PBEsol+SOC gives a (0001)-oriented MnPt2Al4 surface [R-3m, rhombohedral] (13.5 Å thick film) a surface energy per unit area of 1.59 J m⁻².